CaSc2O4 (calcium scandium oxide) in Pnma, #62 by Boltzmann equation in r²SCAN → Wigner coherence term as a fraction of the total lattice thermal conductivity at 300 K (r2SCAN, Boltzmann transport) 9.80 %, highest-to-lowest directional ratio of lattice thermal conductivity κ_l at 300 K obtained by solving the BTE with r2SCAN force constants 2.36, r2SCAN BTE phonon thermal conductivity κ_ph in the direction of poorest heat conduction at 300 K 4.74 W m-1 K-1, r2SCAN Boltzmann-equation mean phonon linewidth relative to frequency at 300 K 1.87 %, average lattice thermal conductivity at 300 K from the Boltzmann transport equation with r2SCAN 6.93 W m-1 K-1, r2SCAN orientationally averaged lattice thermal conductivity κ_lat for 20 nm grains at 300 K 3.82 W m-1 K-1
Ta4SiC2 in Cmcm, #63 by r2SCAN meta-GGA → electrical resistivity due to phonon scattering at 300 K in the direction of highest conductivity, calculated with r²SCAN 46.24 micro-ohm cm, r2SCAN electrical resistivity anisotropy ratio (max/min) 1.33, electrical resistivity due to phonon scattering at 77 K, calculated with Ziman's formula and the r2SCAN functional 8.57 micro-ohm cm, phonon-limited temperature coefficient of resistivity α (r2SCAN, 300 K) 0.388 % per K, Drude relaxation time at 300 K (r2SCAN) 9.7 fs, r2SCAN plasma frequency 3.03 eV